DFT results

Ru(0001)/w-Al0.67Sc0.33N(0001)/Ru(0001) junction in short circuit, 8 cation planes thick, ordered alloy with zigzag chains of the rarer cation, hcp Ru strained to fit the film, abrupt single-domain model, polarized from bottom to top, with one N moved from the film's outermost layer into the electrode at the top interface, one per 83 Å², neutral cell
functional: RPBE on r²SCAN+rVV10 geometries
remark: not checked against measurements
energy to move that N into the electrode: 2.95 eV